{"formula": "Cd4Te3Se", "sg": "P-43m", "xc": "GGA-PBE", "maximum zone-centre vibrational frequency of the computational cell [cm⁻¹]": 151.3, "ΔE_mix vs. F-43m CdTe and F-43m CdSe [meV/atom]": 9.926}